Simulation summary

When gaseous SF3Cl (name: chlorotrifluorosulfur) is calculated with G0W0@ωB97X-D3(BJ)//ωB97X-D3(BJ) (remark: not checked against measurements), the electron binding energy of occupied level 12, numbered downward from the highest with degenerate levels taken together is 24.3 eV, the electron binding energy of occupied level 13, numbered downward from the highest with degenerate levels taken together is 28.3 eV, the electron binding energy of occupied level 14, numbered downward from the highest with degenerate levels taken together is 37.3 eV and the electron binding energy of occupied level 15, numbered downward from the highest with degenerate levels taken together is 40.3 eV.